Formula	Space group	System	Theory	Calculated energy gap [eV]
cubic SrF2	Fm-3m	-	r2SCAN	7.60
Sn₀.₆₁₉Zr₀.₃₈₁O₂	P4₂/mnm	random substitutional alloy	HSE06	3.95